Calculations on GaBP2 (space group Cm) with DFT-r2SCAN yield an electron band mass of 0.31 m₀.
Calculations on YInSbAsO8 (space group I-4m2) with r2SCAN+D3(BJ)-ATM+SOC yield an electron band mass of 0.35 m₀.